DFT results

At the rev-vdW-DF2//r2SCAN+rVV10 level, the reaction Ru(acac)2* + H2 → RuH(acac)* + Hacac on amorphous Si3N4 with 4.3 NH2 and 4.3 NH per nm², carrying the product of N-H* + Ru(acac)3 → N-Ru(acac)2* + Hacac (lateral cell area: 2.33 nm²) (remark: not checked against measurements; its edge-sharing tetrahedra may be unusually reactive; one patch of a glass that a learned potential made; the slab has a lower form) shows a reaction energy from the separated reactants to the adsorbed products of 0.75 eV, an E(separated products) − E(separated reactants) of 1.81 eV and an E_des of the gaseous product of 1.06 eV.
At the ωB97M-V//r2SCAN+rVV10 level, the reaction [C3H3N2]H* + HfCl4 → [C3H3N2]HfCl3* + HCl at a full inhibitor layer of imidazole (bound by imidazole + OH* → C3H3N2* + H2O; 3.3 per nm²) on amorphous HfO2 with 6.7 OH per nm² (1.19 nm² cell) (remark: not checked against measurements; one patch of a glass that a learned potential made) shows an E(separated products) − E(separated reactants) of -0.95 eV.
At the r2SCAN+rVV10 level, the reaction AlMe2(OiPr) → AlC4H10O* + CH3* (AlMe2(OiPr) = isopropoxodimethylaluminium) at a full inhibitor layer of butanethiol (bound by BuSH → C4H9S* + ½ H2; 6.1 per nm²), less one molecule per cell, on clean W(110) (lateral cell area: 1.48 nm²) (remark: not checked against measurements; the inhibitors move aside, over an unknown barrier; the reference layer relaxed to a lower form) shows a reaction energy from the separated reactants to the adsorbed products of -0.72 eV.
According to r2SCAN+rVV10, the reaction [C6H6N]* + ZnEt2 → Et* + [C6H6N]ZnEt (ZnEt2 = diethylzinc) at a full inhibitor layer of aniline (bound by aniline → C6H6N* + ½ H2; 4.5 per nm²) on bare TiN(100) (1.78 nm² cell) (remark: not checked against measurements) has a reaction energy from the separated reactants to the adsorbed products of 1.40 eV and an E(separated products) − E(separated reactants) of 1.78 eV.
According to rev-vdW-DF2//r2SCAN+rVV10, the reaction Ru(PhEt)(Et-chd) → Ru(PhEt)* + Et-chd* (Ru(PhEt)(Et-chd) = (1-ethyl-1,4-cyclohexadiene)(ethylbenzene)ruthenium) on clean Cu(111) (lateral cell area: 1.48 nm²) (remark: not checked against measurements) has a reaction energy from the separated reactants to the adsorbed products of -1.41 eV.
At the rev-vdW-DF2//r2SCAN+rVV10 level, the reaction O-H* + Ni(dmap)2 → O-Ni(dmap)* + Hdmap (Ni(dmap)2 = bis(1-dimethylamino-2-propoxo)nickel) on model SiOCH: methylated a-SiO2, 2.8 Si-CH3 nm⁻², 1.4 OH nm⁻² (lateral cell area: 1.45 nm²) (remark: not checked against measurements; one patch of a glass that a learned potential made; the slab may have a lower form) shows a reaction energy from the separated reactants to the adsorbed products of -0.44 eV, an E(separated products) − E(separated reactants) of 0.55 eV and an E_des of the gaseous product of 0.99 eV.
According to r2SCAN+rVV10, the reaction Hf(NMe2)4 → Hf(NMe2)3* + NMe2* (Hf(NMe2)4 = tetrakis(dimethylamido)hafnium) on H-covered Ru(0001) (1 ML, fcc sites) (lateral cell area: 1.01 nm²) (remark: not checked against measurements) has a reaction energy from the separated reactants to the adsorbed products of -0.68 eV.
At the optB88-vdW//r2SCAN+rVV10 level, the reaction acetone → acetone* (bound by its C and its O, with one of the surface's OH pulled off it and onto the C in the product's settled form) on a-Al2O3 with a surface OH coverage of 7.2 per nm² (lateral cell area: 1.11 nm²) (remark: not checked against measurements; one patch of a glass that a learned potential made; the slab has a lower form) shows a ΔE, separated reactants → adsorbed products, annealed surface of -0.77 eV.